{"formula": "alpha-cristobalite SiO2 (101) surface carrying 4.9 × 10¹⁴ single silanols/cm²", "case": "band of the antisymmetric C-H stretch of CH3 bonded to O (4 modes per cell) at the reacting site after the step O-Hf(OMe)3* + H2O → O-Hf(OH)(OMe)2* + MeOH (earlier: Hf(OMe)4 monomer binds at O-H and loses OMe as MeOH), 1.6 nm² cell", "xc": "r2SCAN+rVV10", "remark": "the product may have lower forms", "average bond length for the stretching mode [Å]": 1.095, "longitudinal interatomic force constant (Cartesian IFC) of the bond [eV/Å²]": 29.1}